Computed values

[r²SCAN] intermetallic Pt4NiAl2Co3 (Amm2) (remark: doubtful: the cell and its end members may not have kept one structure): enthalpy of mixing ΔH_mix from the Cmmm end members Pt4NiAl5 and Pt4NiCo5 = -44.28 meV per atom